| compound | space group | system | method | remark | result |
|---|---|---|---|---|---|
| Rh3Co2 | Cmmm | - | DFT (LDA) | - | electronic DOS in a window of about ±0.2 eV centered on the Fermi energy 1.432 states/eV per atom; spin polarization near E_F 7.57 %; maximum atom-resolved spin moment 1.600 Bohr magnetons |
| C₁₆H₁₆N₂S₄ | No. 2 | - | r2SCAN+D3(BJ) | doubtful | directionally averaged hole effective mass (harmonic mean) 6.675 m_0 |
| monoclinic AlNbO₄ | - | +1.6% [010] uniaxial strain | AM05 | - | m_e* 1.23 m_0 |
| CoHfSi₂Ta | No. 119 | - | DFT (r2SCAN) | doubtful | lowest ω_opt(Γ) (< 0 if imaginary) -59.01 cm^-1 |
| TiCoSi | Pnma | -2.4% biaxial strain in the (001) plane | DFT-PBEsol | - | computed E_gap 0.0 eV |
| Mn2Ni3 | R-3m | -3.6% biaxial strain in the (10-10) plane, other dimensions held | SOGGA11 | doubtful | electronic DOS in a window of about ±0.2 eV centered on the Fermi energy 1.616 states/eV per atom; maximum atom-resolved spin moment 0.350 Bohr magnetons |
| CrFe₂Te₄ | No. 12 | - | MACE-MPA-0 (machine-learned potential) | - | isotropic shear modulus μ (Hill approximation) 29.77 GPa; E_Hill 72.28 GPa; isotropic Poisson ratio (VRH) 0.214; isotropic aggregate V_P 3.361 km/s; aggregate shear-wave velocity V_S 2.027 km/s; Debye characteristic temperature from elastic data 237.9 K |
| AuKSe | No. 129 | - | HLE17 | - | m_e* 0.22 m_0 |
| Ir5Cu | P4/mmm | - | DFT-PBEsol | - | electronic DOS in a window of about ±0.2 eV centered on the Fermi energy 0.935 states/eV per atom; isotropic shear modulus μ (Hill approximation) 182.5 GPa; E_Hill 462.0 GPa; second-order elastic constant C11 630.1 GPa; second-order elastic constant C12 176.6 GPa; second-order elastic constant C13 232.6 GPa |
| Ga₂MgN₄Sn | No. 25 | - | r2SCANh | - | strong-absorption edge at α = 10 × 10⁴ cm⁻¹ 3.280 eV; refractive index n (λ = 193 nm) 2.614; k at 193 nm 0.989 |
| 1T''-Te₂V | - | shear strain of +5.4% between the [100] and [010] directions | r2SCAN+D3(BJ) | - | computed E_gap 0.0 eV |
| GeMgN₂ | No. 166 | ε = +1% along [11̄00], all other strain components zero | PET-OMat-S+D3(BJ) (machine-learned potential) | - | strain energy E_s 1.251 meV atom⁻¹; uniaxial stress (tension positive) 4.226 GPa |
| Co₇Ir₂Ni | No. 156 | pressure: 5 GPa | DFT (r2SCAN) | - | magnetization M 1.4 Bohr magnetons per atom |
| HfSb | P213 | - | rev-vdW-DF2 | - | electronic DOS in a window of about ±0.2 eV centered on the Fermi energy 0.380 states/eV per atom |
| CdMg5S5Se | P3m1 | - | hybrid DFT (HSE06) | - | computed minimum direct band gap 3.336 eV; directionally averaged hole effective mass (harmonic mean) 0.730 m_0 |
| HfMgN₂ | No. 141 | - | hybrid DFT (HSE06) | - | computed minimum direct band gap 1.795 eV |
| Cu₃HfZr₂ | No. 123 | - | hybrid DFT (HSE06) | - | V/N 17 A^3/atom |
| Cs2NiRhS4 | P2/c | - | DFT-PBEsol | - | V/N 21 A^3/atom |
| Al₃Cu₂Pd | No. 123 | - | r2SCAN-L | - | electronic DOS in a window of about ±0.2 eV centered on the Fermi energy 0.245 states/eV per atom |
| AgBi₄Pd₃Sr₂ | No. 115 | - | DFT-PBEsol | without LO-TO splitting | highest phonon wavenumber at q = 0 (without LO–TO splitting) 166 cm^-1 |
| Bi₂NiSc | No. 129 | lattice fixed to that of GdNiBi₂ | DFT-PBEsol | - | average nearest-neighbor distance 2.870 Å; mean Sc-site bond distance (CN = 13) 3.247 Å |
| tetragonal Si₃W₅ | - | pressure: 12 GPa | HSEsol | - | electronic DOS in a window of about ±0.4 eV centered on the Fermi energy 0.403 states/eV per atom |
| Cu₄Sn₂Sr | No. 140 | +1.2% biaxial strain parallel to (001) | hybrid DFT (HSE06) | - | electronic DOS in a window of about ±0.4 eV centered on the Fermi energy 0.247 states/eV per atom; ⟨σ_∥⟩ (tension positive) 1.723 GPa |
| AuCl₃ | No. 14 | +2.25% biaxial strain parallel to (001) | rev-vdW-DF2 | - | strong-absorption edge at α = 10 × 10⁴ cm⁻¹ 1.553 eV; reflectance at 589 nm 26.27 %; refractive index n (λ = 589 nm) 2.154; k at 589 nm 1.319; refractive index n (λ = 193 nm) 2.015; k at 193 nm 0.242 |